Within r²SCAN+rVV10, P-4m2 AlInAs2(100) [zincblende (110)] on P63/mmc K3Bi(10-10), fit 2 is found to have a W_sep of 0.572 J/m², a shortest distance across the interface of 2.86 Å and an interface dipole potential step ΔV of 2.08 eV.

Within r²SCAN+rVV10 with HSE06 band edges, P42/nmc ZrO2(001) on I41/a CaWO4(001) is found to have a valence band offset Ev(film) − Ev(substrate) of 0.0161 eV and a conduction band offset Ec(film) − Ec(substrate) of 0.127 eV.

Lu2Ti2O7(110) (Fd-3m) covered by BAs(110) (F-43m) was studied in r²SCAN+rVV10 with HSE06 band edges, where its valence band offset Ev(film) − Ev(substrate) equals 3.30 eV and its conduction band offset Ec(film) − Ec(substrate) equals 0.780 eV.

Fm-3m SrS(100) on F-43m CdSe(100) was studied in r²SCAN+rVV10, where its W_sep equals 0.714 J/m², its shortest distance across the interface equals 2.61 Å and its interface dipole potential step ΔV equals -1.32 eV.

Zn3TeS2 in #9 was studied in G₀W₀@r²SCAN (with r²SCAN's spin-orbit coupling added), where its theoretical Eg^dir (G0W0+SOC) equals 2.80 eV and its theoretical minimum direct gap minus fundamental gap from G0W0 with spin-orbit coupling equals 0.00 eV.

Within HSE06 with r²SCAN's spin-orbit shift, monolayer MoTe2 stacked on monolayer HgI2 is found to have a theoretical energy gap of the bottom layer of 2.56 eV and a theoretical energy gap of the top layer of 1.37 eV.

Within r²SCAN+rVV10 with HSE06 band edges, Bi2SiO5(110) (Cmc2_1) covered by NaCl(100) (Fm-3m), fit 3 is found to have a valence band offset Ev(film) − Ev(substrate) of -1.01 eV and a conduction band offset Ec(film) − Ec(substrate) of 1.93 eV.

Within r²SCAN+rVV10 with HSE06 band edges, a CoSn2(101) (I4/mcm) contact to C(110) (Fd-3m), fit 3 (remark: this method failed a lab check: a barrier's change between two metals on one substrate) is found to have a barrier height ΦBn of 4.23 eV and a barrier height ΦBp of 1.08 eV.